Crystal, Symmetry, System, Functional, Electron affinity [eV]
RbCl2, I4/mmm, "(100) surface plane, film 9.0 angstroms in thickness", r²SCAN+SOC, 3.5
Ca4InSb, P4/mmm, "(101) surface plane, film 8.6 angstroms in thickness", DFT (r2SCAN), 2.2